Q: What does DFT-HSE06 give for interstitial H near the SiO$_{2}$/Si$_{0.75}$Ge$_{0.25}$(110) interface, with Si$_{0.75}$Ge$_{0.25}$ strained to match Si (0.6 Å into the Si0.75Ge0.25 from interface 2, bonded to 2 Si at charge +1, bonded to 1 Si at charge -1) (remark: one site in one model; shallow levels aren't counted)?
A: The thermodynamically stable charge state for E$_{F}$ at the Si$_{0.75}$Ge$_{0.25}$ valence band maximum is 1 e and the thermodynamically stable charge state at E$_{F}$ = E$_{CBM}$ in Si$_{0.75}$Ge$_{0.25}$ is -1 e.